Computed values

BaCaF4 (#141), on the lattice of SrCaF4; r2SCAN+rVV10+SOC; calculated lowest direct bandgap: 7.845 eV